When the recoil ejection of NH2 from the surface of restructured model of amorphous Si3N4 containing NH2 and NH (kick along the outward normal to the group NH2 as a whole, which has 1 N-Si bond to the surface and whose N lies 0.75 Å below the highest atom, 1.16 nm² cell at 0 K, one trajectory after a recoil of 6.206 eV) is calculated with r²SCAN molecular dynamics (remark: a learned potential made the glass), the force pulling the NH2 back (at 6.34 fs) is 4.53 eV/Å, the force pulling the NH2 back (at 15.1 fs) is 3.45 eV/Å, the force pulling the NH2 back (at 25.6 fs) is 1.54 eV/Å, the force pulling the NH2 back (at 42.1 fs) is 0.53 eV/Å and the force pulling the NH2 back (at 61.12 fs) is 0.22 eV/Å. When an O atom (bonded to 1 In and 2 Ga; 3.85 Å from the defect) at interstitial H (charge -1; as H on metal; nearest metals Ga at 1.6 Å, Zn at 2.5 Å, Ga at 2.7 Å, In at 2.9 Å and In at 3.3 Å) in amorphous In-Ga-Zn oxide (In:Ga:Zn = 1:4:1) is calculated with DFT-r2SCAN (remark: not checked against measurements; a learned potential made the glass; usually not the lowest form at this charge; without the cell's charged background, about 0.2 eV higher per unit of positive charge; with the core hole its sign may differ), the initial-state O 1s binding-energy shift (relative to its element's mean in the defect-free film) is 0.22 eV and the initial-state O 1s binding-energy shift (relative to the same atom without the defect) is 0.02 eV. When a missing Sn atom in rutile SnO2 (space group P42/mnm) (charge -1, spin 1/2, about C1 symmetry, nucleus: Sn with 6 O at 1.95 to 2.10 Å, 4.43 Å from the atom with the most spin) is calculated with PBEsol on HSE06 geometries (remark: the state is in doubt; the isotropic part lacks core polarization), the isotropic ¹¹⁹Sn hyperfine coupling a is 23.1 MHz and the axial ¹¹⁹Sn hyperfine coupling b (A∥ = a + 2b) is -0.32 MHz. We ran RPBE on Si-doped Σ9 (114)[1-10] symmetric tilt grain boundary of fcc Rh (one solute atom per 1.23 nm²) (remark: only its sign in r2SCAN was checked against measurements; the fracture surfaces are metastable) and found that its Rice-Wang change in the work of separation per solute atom (negative if embrittling) (solute at its most stable site on either fracture surface) is -0.41 eV.